{"formula": "PtHfS4", "sg": "P2/m, no. 10", "xc": "LDA (VWN)", "remark": "doubtful: the cell's symmetry or starting geometry may have kept it from a lower structure", "direction-averaged hole mass mh (harmonic mean) [m_0]": 0.556}
{"formula": "zinc-blende ScN", "xc": "GGA-PBE", "remark": "doubtful", "direction-averaged hole mass mh (harmonic mean) [m_0]": 1.760}
{"formula": "ordered AlP0.4As0.6", "sg": "I-4m2, no. 119", "xc": "GGA-PBEsol", "direction-averaged hole mass mh (harmonic mean) [m_0]": 0.295, "arithmetic mean of the Voigt and Reuss shear moduli [GPa]": 41.82, "isotropic Young's modulus in the Voigt–Reuss–Hill (VRH) scheme [GPa]": 106.4, "single-crystal elastic constant C11 [GPa]": 142.3, "single-crystal elastic constant C12 [GPa]": 32.86}
{"formula": "GaTeCl", "sg": "Pnnm, no. 58", "case": "free-standing 2D crystal, 2 layers", "xc": "PBE+D3", "direction-averaged hole mass mh (harmonic mean) [m_0]": 0.320}
{"formula": "Al2In2BAs5", "sg": "Cm, no. 8", "xc": "DFT-LDA", "direction-averaged hole mass mh (harmonic mean) [m_0]": 0.115}
{"formula": "Hf2ZrS2Se4", "sg": "Cm", "xc": "rev-vdW-DF2", "direction-averaged hole mass mh (harmonic mean) [m_0]": 0.329}
{"formula": "Li2NaC3", "sg": "Imm2, no. 44", "xc": "r²SCAN", "remark": "doubtful", "direction-averaged hole mass mh (harmonic mean) [m_0]": 2.591}
{"formula": "Na2TaNbO6", "sg": "R3", "xc": "GGA-PBEsol", "remark": "doubtful", "direction-averaged hole mass mh (harmonic mean) [m_0]": 4.707}
{"formula": "ordered W0.5Mo0.5S0.5Te1.5", "sg": "Pm, no. 6", "xc": "rev-vdW-DF2", "direction-averaged hole mass mh (harmonic mean) [m_0]": 2.833}
{"formula": "Rb2CdCl4", "sg": "I4/mmm", "xc": "MS2", "direction-averaged hole mass mh (harmonic mean) [m_0]": 0.785}
{"formula": "ZnGeBr6", "sg": "R3", "xc": "DFT-LDA", "remark": "doubtful", "direction-averaged hole mass mh (harmonic mean) [m_0]": 1.089}
{"formula": "CsRbH4P2O8", "sg": "Pm", "xc": "revPBE", "remark": "doubtful", "direction-averaged hole mass mh (harmonic mean) [m_0]": 5.334}
{"formula": "Ga2TeSe", "sg": "Cm", "xc": "GLLB-SC", "direction-averaged hole mass mh (harmonic mean) [m_0]": 0.349}
{"formula": "ordered Al0.5Ga0.5BAs2", "sg": "P-42m, no. 111", "xc": "mBJ", "direction-averaged hole mass mh (harmonic mean) [m_0]": 0.245}
{"formula": "rhombohedral CrCl3", "sg": "R-3", "case": "sheet, 2 layers", "xc": "r²SCAN", "direction-averaged hole mass mh (harmonic mean) [m_0]": 2.592, "maximum spin magnetic moment on a single atom [μB]": 2.956}
{"formula": "Bi2Te3", "sg": "R-3m, no. 166", "case": "free-standing 2D crystal, 3 layers", "xc": "PBE+D3(BJ)", "direction-averaged hole mass mh (harmonic mean) [m_0]": 0.655}
{"formula": "rhombohedral BN", "case": "free-standing 2D crystal, 4 layers", "xc": "rev-vdW-DF2", "direction-averaged hole mass mh (harmonic mean) [m_0]": 1.067}
{"formula": "ZrSSe", "sg": "P3m1", "case": "sheet, 3 layers", "xc": "PBE+D3(BJ)", "direction-averaged hole mass mh (harmonic mean) [m_0]": 0.215}
{"formula": "AuBr", "sg": "P4_2/ncm, no. 138", "case": "free-standing 2D crystal, 1 layer", "xc": "revTPSS", "remark": "doubtful", "direction-averaged hole mass mh (harmonic mean) [m_0]": 0.521}
{"formula": "ordered Cd0.25Mg0.5Zn0.25O", "sg": "Pm, no. 6", "xc": "GGA-PBEsol", "direction-averaged hole mass mh (harmonic mean) [m_0]": 1.027, "arithmetic mean of the Voigt and Reuss shear moduli [GPa]": 35.23, "isotropic Young's modulus in the Voigt–Reuss–Hill (VRH) scheme [GPa]": 96.34, "maximum zone-centre vibrational frequency of the computational cell [cm⁻¹]": 587.5, "energy of mixing ΔE_mix (reference states: CdZn3O4 and CdMg3O4, both in space group Pm) [meV atom⁻¹]": -2.623, "Poisson's ratio (Voigt–Reuss–Hill average)": 0.367}
{"formula": "ordered Al0.5Ga0.5BN2", "sg": "Amm2, no. 38", "xc": "GGA-PBEsol", "direction-averaged hole mass mh (harmonic mean) [m_0]": 0.618, "arithmetic mean of the Voigt and Reuss shear moduli [GPa]": 179.3, "isotropic Young's modulus in the Voigt–Reuss–Hill (VRH) scheme [GPa]": 439.4, "maximum zone-centre vibrational frequency of the computational cell [cm⁻¹]": 939.8, "energy of mixing ΔE_mix (reference states: AlB3N4 and AlGa3N4, both in space group Amm2) [meV atom⁻¹]": 125.4, "Poisson's ratio (Voigt–Reuss–Hill average)": 0.225}
{"formula": "As2Te3", "sg": "C2/m, no. 12", "case": "free-standing 2D crystal, 2 layers", "xc": "r2SCAN+D3(BJ)", "remark": "doubtful", "direction-averaged hole mass mh (harmonic mean) [m_0]": 0.221}
{"formula": "ordered Al0.375In0.25Ga0.375N", "sg": "P-4, no. 81", "xc": "GGA-PBE", "remark": "doubtful", "direction-averaged hole mass mh (harmonic mean) [m_0]": 1.345}
{"formula": "ScBi2SbTe6", "sg": "Cm", "case": "sheet, 1 layer", "xc": "PBE+D3(BJ)", "direction-averaged hole mass mh (harmonic mean) [m_0]": 0.852}